1. Sr2AuP (R3m), on the lattice of Ba2AuP: N12 compression modulus 15 GPa
2. ScV₂Ga₄ intermetallic (I4/mmm): HSEsol compression modulus 143 GPa